Simulation summary

When N at the Σ3 (112)[1-10] symmetric tilt grain boundary in fcc Ir (most stable interstitial site, one solute atom per 0.72 nm²) is calculated with r2SCAN (remark: this method missed its lab check), the segregation energy from an interstitial site in bulk Ir (negative if bound) is -0.65 eV.